{"compound": "orthorhombic MgGaON", "space_group": "Pca2_1, No. 29", "method": "r2SCAN", "elastic modulus c44 [GPa]": 63.3, "elastic modulus c55 [GPa]": 77.2, "elastic modulus c66 [GPa]": 66.7}